With LAK + Landauer transport, we obtain for the bcc W(110) / Ir2Si-terminated MnP-type IrSi(101) junction (listed from the bottom up, matched at 15:4 surface cells, strained by up to 2.4%, close-packed rows parallel) (remark: the same calculation in r2SCAN missed its lab check on sharp joins of pure metals; an idealized interface; may not be converged; a lower structure may exist) a resistance-area product of 5.30 fΩ m², an average electron reflection coefficient, incident from the bottom W of 82.6 %, an average reflection probability of electrons arriving from the overlying IrSi of 46.3 % and a conductance per area from the Landauer formula of 0.1215 ×10¹⁵ S/m². Calculations on ion-pair production in the gas phase (e + ZrF(OH) → Zr(OH)⁺ + F⁻ + e) with B2GP-PLYP-D3(BJ)//ωB97X-D3(BJ) (remark: not checked against measurements; a ground state's spin is unsure) yield a thermodynamic threshold energy at 0 K of 9.45 eV. Calculations on the deprotonation of [WO2F(OH)(H2O)2] to [WO2F(OH)2(H2O)]⁻ and H⁺ in aqueous solution with r2SCAN-D4/SMD//B3LYP-D4 with no outer waters and a literature proton hydration energy (remark: the same calculation in ωB97M-V/SMD missed its lab check; the method's mean absolute error on like measurements is 4.0 log units) yield a pKa value at 25 °C of 2.4. With rev-vdW-DF2, we obtain for the carbon atom adsorbed on the Si termination of NbSi2(10-12) (lowest-energy site at a coverage of 1.0 C/nm²) a height of C relative to the top atomic plane of the clean surface of -0.50 Å, a C–Si nearest-neighbour distance of 1.86 Å and an atoms-in-molecules (AIM) charge of carbon of -2.23 e. With DLPNO-CCSD(T)/CBS//B3LYP-D4 plus ωB97M-V/SMD solvation, we obtain for the aqueous cleavage of the Si-N bond of Si(NHSiH3)2F-NHSiH3 (a cluster model of silicon nitride) by HF with H3O⁺ (3 further explicit waters, etchant at 1 mol/L, its parts already together, associative path) (remark: this method missed its lab check) a ΔG(isolated reactants → TS3) at 25 °C with the Si-O bond forming in TS3 of -21.9 kJ/mol, a ΔG for forming the fourth intermediate, an adduct, from the isolated reactants at 25 °C of -56.6 kJ/mol, a G(fifth intermediate, adduct) − G(separated reactants) at 25 °C of -35.9 kJ/mol, a free energy ΔG of the fifth activated complex (2 hydrogen transfers) relative to the separate reactants at 25 °C of -20.7 kJ/mol, a Gibbs free energy of intermediate 6 (adduct) relative to the separated reactants at 25 °C of -85.3 kJ/mol and a relative free energy of TS6 (Si-N scission, 25 °C, isolated reactants = 0) of -50.4 kJ/mol. With r2SCAN on HSE06 geometries, we obtain for the nitrogen–nitrogen complex (NO–NO) in β-Ga2O3 (C2/m) (charge +1, spin 1/2, on the O site with 3 Ga at a mean 1.87 Å and the O site with 3 Ga at a mean 1.87 Å, about C2h symmetry, nucleus: N with 1 N at 1.37 Å and 3 Ga at 1.97 to 2.30 Å, part of the defect and with the most spin, mean of 2 alike) (remark: this charge is never the stable one; in a test radical the isotropic part was over 25% off the all-electron value) an a_iso(¹⁴N) of 26.2 MHz and a ¹⁴N anisotropic hyperfine constant b (A∥ = a + 2b) of 19.7 MHz. With rev-vdW-DF2, we obtain for HgI2 in the solid state (molecular crystal, space group Cmc21, 2 formula units per primitive cell) (remark: this method missed its lab check on differences between like compounds; melting and decomposition are ignored; this functional's sublimation energies depend on the pseudopotentials) a log10 VP (Pa, 25 °C) of -1.9, a log10 VP (Pa, 100 °C) of 1.0, a log10 VP (Pa, 150 °C) of 2.4, a log10 VP (Pa, 200 °C) of 3.5 and an equilibrium sublimation temperature at p = 1 Torr of 412 K. Calculations on aqueous HF (singlet) with ωB97M-V/SMD//B3LYP-D4 with no outer waters yield a partial charge on the most negative donor atom from intrinsic atomic orbital analysis of -0.51 e and a highest IAO charge on any H atom of 0.511 e. With r2SCAN with semicore states, we obtain for a Ga atom (bonded to 4 O at 1.83 to 1.90 Å) (the higher in coupling of 2 such) in low-density a-InGaZnO4 model with ρ = 4.75 g·cm⁻³ (quenched structure 3, no defects) (remark: such values missed their lab check; a learned potential made the glass; the sign means little, as η is near 1) a gallium-71 quadrupolar coupling C_Q of -19.6 MHz. With transition-state theory on rev-vdW-DF2//r2SCAN+rVV10 (no better than guessing on published processes), we obtain for the initial uptake of tetrakis(dimethylamido)hafnium after the inhibitor 2,2,6,6-tetramethyl-3,5-heptanedione (enol) (100 Pa; a full layer wherever it stays) on bare W(110) versus amorphous Si3N4 with 4.3 NH2 and 4.3 NH per nm² (precursor at 10 Pa) (remark: this method missed its lab check on sticking probabilities; first steps on ideal surfaces, not a film's selectivity; one patch of a glass that a learned potential made; the slab has a lower form; this approach missed its lab check on selectivity; uptake on W(110) may be too high) a log10 of the uptake rate ratio of W(110) to Si3N4 at 150 °C of -10.1, a log10 of the uptake rate ratio of W(110) to Si3N4 at 250 °C of -8.2 and a log10 of the uptake rate ratio of W(110) to Si3N4 at 350 °C of -6.9. With r2SCAN, we obtain for an In atom (bonded to 5 O; 3.23 Å from the defect) at an O vacancy holding one H (charge +1; as H on metal; the missing O was bonded to 1 In, 1 Ga and 1 Zn; nearest metals Ga at 1.8 Å, In at 2.1 Å, Zn at 2.4 Å, In at 3.2 Å and Zn at 3.3 Å) in a-InGaZnO (In:Ga:Zn = 4:2:3) (remark: not checked against measurements; a learned potential made the glass; without the cell's charged background, about 0.2 eV higher per unit of positive charge; with the core hole its sign may differ) an initial-state In 1s core-level shift (CLS) from the mean In binding energy in the defect-free film of 0.26 eV and an initial-state indium 1s core-electron binding energy minus that of the same atom without the defect of 0.01 eV. Calculations on a freestanding NW (wire axis ∥ [100], D = 1.47 nm) of RuAl (Pm-3m) (38 atoms/cell, cell formula Al19Ru19, 300 K, I ∥ wire axis) with PBEsol on rescaled r2SCAN geometries (remark: not checked against measurements; functionals differ widely on its moments; the k-mesh may miscount a channel) yield a ballistic conductance G_b of 22.2 G₀, a ballistic conductance per unit cross-sectional area of 1.02 ×10¹⁵ S/m², a ratio of ballistic conductance per cross-sectional area to that of the bulk of 0.799 and a conductivity relative to bulk at the same constant relaxation time of 0.469.